DFT results

HISS gives the (110) facet of ZrRhAu (space group I4mm, no. 107) (12.1 Å thick film) (remark: doubtful: it includes the strain energy of another functional's geometry) a surface energy of 1.54 J/m2.
DFT-LDA predicts that the (11-20) facet of Ti2AlC (space group R3m, no. 160) (7.6 Å thick film) (remark: doubtful: it includes the strain energy of another functional's geometry) has a surface energy of 2.71 J/m2.